At the RPBE on rescaled r²SCAN geometries level, an isolated 1.9 nm thick (10-10) slab of Pd<sub>2</sub>Al<sub>3</sub> (P-3m1) (16 atomic planes, top and bottom surfaces terminated by aluminum) (remark: this method missed its lab check on elements' work functions) shows a WF of 3.93 eV.

At the rev-vdW-DF2 level, CH<sub>3</sub>/Ir(100) (slab area 1.19 × 10⁻¹⁴ cm² per cell) shows a φ (coverage 0.8 nm⁻²) of 5.61 eV, an adsorbate Bader charge, averaged over the adlayer, at 0.8 adsorbates/nm² of -0.09 e, a φ (coverage 3.4 nm⁻²) of 5.20 eV, an adsorbate Bader charge, averaged over the adlayer, at 3.4 adsorbates/nm² of -0.11 e, a φ (coverage 5.0 nm⁻²) of 5.02 eV and an adsorbate Bader charge, averaged over the adlayer, at 5.0 adsorbates/nm² of -0.13 e.